Within HSE06 hybrid DFT, an interfacial N dangling bond backed by three Ga, with H added, in Si3N4/GaN(1-100) (depth in GaN = 1.1 Å, relative to interface 2) (remark: one site in one model) is found to have a net spin magnetic moment in charge state 0 of 0.00 μB.
Within HSE06 hybrid DFT, V_In near the Al2O3/In-terminated InP(001) interface (3.5 Å deep in InP, measured from interface 1 (upper cation-terminated (001) face of InP against Al2O3), 4 P neighbours) (remark: one site in one model) is found to have a net spin magnetic moment in charge state -2 of 1 μB, a smallest P-P interatomic distance across the vacant site (charge state -2) of 3.72 Å and a max. Hirshfeld spin per atom (P, q = -2) of 0.67 μB.
O on N's site with added H near the interface of Al2O3 on Al0.25Ga0.75N(0001) (3.6 Å into the Al0.25Ga0.75N from interface 1, the Ga face, (0001), of Al0.25Ga0.75N against Al2O3) was studied in HSE06 hybrid DFT (remark: one site in one model), where its net spin magnetic moment in charge state +2 equals 0.00 μB.
Within HSE06 hybrid DFT, an As vacancy with added F near the interface of Al2O3 on As-terminated In0.5Ga0.5As(001) (1.1 Å into the In0.5Ga0.5As from interface 1, the upper As-terminated (001) face of In0.5Ga0.5As against Al2O3) (remark: one site in one model) is found to have a net spin magnetic moment in charge state 0 of 0.00 μB, a F–Al bond length, the shortest bond of the F atom, in charge state 0 of 1.676 Å and a net atomic charge on the F atom from IAO population analysis, charge state 0 of -0.57 e.
In_Hf near the a-HfO2/a-InGaZn4O7 interface (a-HfO2 side, 2.6 Å from interface 1, site with 7 O nearest neighbors) was studied in HSE06 hybrid DFT (remark: one site in one model), where its net spin magnetic moment in charge state -1 equals 0.00 μB, its In–O bond length, the shortest bond of the In atom, in charge state -1 equals 1.993 Å and its net atomic charge on the In atom from IAO population analysis, charge state -1 equals 1.18 e.
O interstitial near SiO2 on both polar faces of Al0.25Ga0.75N (0.4 Å into the amorphous SiO2 from interface 2, the N face, (000-1), of Al0.25Ga0.75N against SiO2, bonded to 1 N + 1 Si at charge +1, bonded to 1 Al + 1 Ga + 1 Si at charge -2) was studied in HSE06 hybrid DFT (remark: one site in one model), where its net spin magnetic moment in charge state -2 equals 0.00 μB, its O–Si bond length, the shortest bond of the O atom, in charge state -2 equals 1.670 Å and its net atomic charge on the O atom from IAO population analysis, charge state -2 equals -0.88 e.
Within HSE06 hybrid DFT, Zn_Hf near the a-HfO2/a-InGaZnO4 interface (a-HfO2 side, 5.5 Å from interface 2, site with 7 O nearest neighbors) (remark: one site in one model) is found to have a net spin magnetic moment in charge state -1 of 1 μB, a Zn–O bond length, the shortest bond of the Zn atom, in charge state -1 of 1.913 Å, a net atomic charge on the Zn atom from IAO population analysis, charge state -1 of 1.54 e and a max. Hirshfeld spin per atom (O, q = -1) of 0.44 μB.
Within HSE06 hybrid DFT, an O vacancy with added 2 H near the interface of SiO2 on Si(001) (model 2) (0.2 Å into the a-SiO2 from interface 1) (remark: one site in one model) is found to have a net spin magnetic moment in charge state +1 of 1 μB and a max. Hirshfeld spin per atom (Si, q = +1) of 0.52 μB.